{"formula": "orthorhombic TiNiSi", "sg": "Pnma", "case": "+1% biaxial strain in the (001) plane", "xc": "r²SCAN", "electronic density of states near the Fermi level (within about 0.4 eV) [states/eV per atom]": 0.478}
{"formula": "Sn2GeSiO8", "sg": "C2", "case": "+3% uniaxial strain along [100]", "xc": "mBJ", "theoretical band gap Eg [eV]": 4.85}
{"formula": "Sr2SnTiO6", "sg": "I4/m", "xc": "PBEsol", "E_f [eV per atom]": -2.80}
{"formula": "LiNa2CuSe2", "sg": "P-6m2", "xc": "SevenNet-l3i5 (machine-learned potential)", "remark": "without LO-TO splitting", "highest phonon wavenumber at q = 0 (without LO–TO splitting) [cm⁻¹]": 424}
{"formula": "CdZnW2O8", "sg": "P2", "case": "under biaxial strain of +1.6% in the (100) plane", "xc": "PBEsol+U", "remark": "doubtful", "orientationally averaged effective hole mass (harmonic average) [m_e]": 1.262}
{"formula": "gallium monophosphide", "case": "with the lattice vectors of GaAs", "xc": "HSE06", "theoretical minimum direct energy gap [eV]": 1.395, "experiment": "unstrained GaP (zincblende, F-43m): smallest direct gap = 2.78 eV (300 K, at zone centre)"}
{"formula": "MnZn2Te3", "sg": "Cm", "case": "uniaxially strained by +0.8% along [100]", "xc": "PBE", "volume per atom [Å³ per atom]": 30.1}
{"formula": "Cs6CoZnCl10", "sg": "I-42m", "case": "at a pressure of 3 GPa", "xc": "PBEsol", "volume per atom [Å³ per atom]": 28.6}
{"formula": "AuCuHgI4", "sg": "P222", "case": "with the lattice vectors of AgCuHgI4", "xc": "PBE", "conduction-band effective mass [m_e]": 0.15}
{"formula": "Mn2FePd3", "sg": "Cmmm", "case": "+3.6% shear strain between [100] and [001]", "xc": "LDA", "net spin moment [μ_B/atom]": 1.77}
{"formula": "ScIn2AlO6", "sg": "Cm", "xc": "MACE-MPA-0 (machine-learned potential)", "remark": "doubtful: it relaxed to a cell whose proportions differ from the given one's by over 8%", "G_Hill [GPa]": 47.95, "Hill Young's modulus EH [GPa]": 119.2, "ν_VRH": 0.243, "polycrystalline longitudinal sound velocity [km s⁻¹]": 5.271, "isotropic aggregate VS [km s⁻¹]": 3.071, "θD^el [K]": 431.5}
{"formula": "CdNiF4", "sg": "I4/mcm", "xc": "r²SCAN", "net spin moment [μ_B/atom]": 0.33}